La2PdAu3Sn2 (P3m1) | r2SCAN | reflectance (450 nm): 43 % | reflectance (550 nm): 45 % | reflectance (633 nm): 46 % | reflectance (650 nm): 47 %
C11H9N3O4 (P2_1/m) | r2SCAN+rVV10 shifted to the HSE06 gap | onset of direct absorption at 1 per μm: 4.11 eV | computed onset above band gap: 0.19 eV | onset of direct absorption at 10 per μm: 5.03 eV | direct absorption at 589 nm: 0.00 per μm | efficiency of an ideal solar cell 0.5 μm thick by direct absorption: 0.0 %
Ba2AgAu (P2_1/m) | r2SCAN | nearest neighbours (Ag–Ag): 2.94 Å | nearest neighbours (Au–Au): 3.18 Å | nearest neighbours (Ba–Au): 3.39 Å
RhIr2 (P4/mmm) | r2SCAN | energy of formation: 0.0 eV/atom